With DFT (PBEsol), we obtain for Li2Zn2AsP (P-4m2, #115) a S-wave velocity of the polycrystalline material of 3.375 km s⁻¹ and a Debye temperature ΘD from the average sound velocity of 439.4 K.